HSE06 run on rhombohedral Na2O6TeTi (#146), ε_biax = -1.6% in the (0001) plane finished: calculated band gap = 4.70 eV
HISS run on α-O3W (#130), ε_biax = -2% in the (001) plane finished: calculated band gap = 3.21 eV [expt.: O3W (P21/c): band gap 2.7 eV (n-type)]
PBEsol run on tetragonal tantalum silicide Ta2Si (#140), [100] axis strained uniaxially by -1.2% finished: calculated band gap = 0.00 eV [expt.: unstrained Ta2Si (I4/mcm): band gap 0 eV (metallic, no gap)]
DSH run on monoclinic ordered CsK0.5Rb0.5AuP (#6) finished: calculated band gap = 2.14 eV